{"compound": "transition state for the gas-phase protolysis reaction SiBr₂Cl₂ + HCl → SiBrCl₃ + HBr", "system": "reaction path with spin multiplicity 1", "method": "ωB97X-D3(BJ)", "interatomic distance R(H-Br) of the incipient bond [Å]": 1.85, "Mayer bond order of the incipient H···Br bond": 0.30}